First-principles data

Formula	Symmetry	Case	Functional	Remark	Heat of formation [eV/atom]
Pd4Ag5	I4/mmm	-	HSE06 hybrid DFT	doubtful: it includes the strain energy of another functional's geometry	-0.11
Li2CdSiTe4	I-42m	-	DFT-LDA	-	-0.45
SnCd3Se4	I-42m	-	PET-MAD-S 1.6 (machine-learned potential)	-	-0.57
Nb3W6TaMo2	Immm	-	DFT (PBEsol)	-	-0.08
Fe2Co5Ni3	P3m1	-	DFT (PBEsol)	-	0.03
Cu2ZnGeTe4	I-42m	-	r2SCAN meta-GGA	-	-0.24
ScRhPtSn	I-4m2	-	DFT (PBEsol)	-	-0.91
Ca2NiCuSn4	Amm2	-	r2SCAN+rVV10	-	-0.46
KFeCl3	C2/m	-	DFT (PBEsol)	-	-1.25
BaCa2MgSi2O8	P-3	-	r2SCAN meta-GGA	-	-3.31
Sc6Zn5Si	Cmmm	-	MACE-MPA-0 (machine-learned potential)	-	-0.44
MgPtPd4	Cmmm	-	DFT (PBEsol)	-	-0.35
Ba2SbSnP	P2_1/m	-	DFT (PBEsol)	doubtful: it relaxed to a cell whose proportions differ from the given one's by over 8%	-0.83
FePd6Cu2	Fmmm	-	MACE-MPA-0 (machine-learned potential)	-	-0.11
Ni2SnAs	Pmmn	-	r2SCAN meta-GGA	-	-0.29
Hf5NbRh4	P4/mmm	-	HSE06 hybrid DFT	doubtful: it includes the strain energy of another functional's geometry	-0.81
Li2AcBS4	I-42m	-	PET-MAD-S 1.6 (machine-learned potential)	-	-1.54
Ti3Fe5RuGe3	Imm2	-	DFT (PBEsol)	-	-0.58
ScPoBr	Pmmn	2D sheet, thickness 1 layer	BEEF-vdW	-	-1.30
Cd2Zn4S2Te3Se	Cm	-	r2SCAN meta-GGA	-	-0.69
V2Sn2SSe7	Cm	-	DFT-LDA	doubtful: it includes the strain energy of another functional's geometry	-0.45
HfNbPt14	Cmmm	-	vdW-DF2	doubtful: it includes the strain energy of another functional's geometry	-0.30
Pt3Sn4	R-3m	-	SCAN	doubtful: it includes the strain energy of another functional's geometry	-0.63
InGeI3	Cmcm	-	HSE06 hybrid DFT	-	-0.46